CoRhRu (Pmm2, no. 25) was studied in PET-OMat-S (machine-learned potential), where its V/N equals 13.0 Å3/atom.

Within r²SCAN, Ti₂HfC₂ (P3m1, no. 156) is found to have an electronic density of states near the Fermi level (within about 0.2 eV) of 0.346 states/eV per atom.